Computed values

When the reaction Ru(dmbd)(CO)3* → Ru(CH3C(CH)C(CH2)CH3)(CO)3* + H* on Ru(10-15) precovered with 11.8 H per nm² (1.69 nm² cell, dmbd: 2,3-dimethylbutadiene) is calculated with RPBE//rev-vdW-DF2 (remark: the clean surface was searched harder than the layer; it binds differently on the clean surface), the transition-state energy relative to that on the clean surface, both referenced to the gas phase is 2.77 eV.

We ran optB88-vdW//rev-vdW-DF2 on the decomposition of surface-bound MoCl5 to surface-bound MoCl4 and Cl on Mo(321) with 10.8 coadsorbed H atoms per nm² (1.11 nm² of surface per periodic cell) (remark: the same calculation in rev-vdW-DF2 missed its lab check on clean surfaces' barriers; the saddle has no imaginary mode on a rigid slab; the layer rearranges into a higher form than its reference, and a lower one may exist; the clean surface was searched harder than the layer; the clean surface's value is doubtful; further bonds break past the saddle) and found that its transition-state energy relative to that on the clean surface, both referenced to the gas phase is 2.04 eV.

When RhCl(PF3)2* + B* → Rh(PF3)2* + BCl* over Rh(211) at an B precoverage of 11.2 per nm² (1.78 nm² of surface per periodic cell) is calculated with rev-vdW-DF2 (remark: this method missed its lab check on clean surfaces' barriers; the clean surface was searched harder than the layer; the clean surface's cell may differ in width), the transition-state energy relative to that on the clean surface, both referenced to the gas phase is 0.45 eV.

We ran optB88-vdW//rev-vdW-DF2 on HCOOH* dissociating to HCO* + OH* on Ir(111) carrying 1.9 preadsorbed (EtCp) per square nanometre (1.61 nm² of surface per periodic cell) (remark: the same calculation in rev-vdW-DF2 missed its lab check on clean surfaces' barriers; it binds differently on the clean surface; the clean surface's cell may differ in width) and found that its transition-state energy relative to that on the clean surface, both referenced to the gas phase is 0.01 eV.